Simulation summary

Formula & Space group & Method & G$_{Hill}$ [GPa] & Hill-averaged Young's modulus [GPa] & C$_{11}$ [GPa] & C$_{12}$ [GPa] & C$_{13}$ [GPa] & C$_{33}$ [GPa] \\
\hline
hexagonal NiPd & P6$_3$/mmc & EAM (force field) & 43.07 & 117.6 & 224.6 & 136.7 & 97.78 & 206.2 \\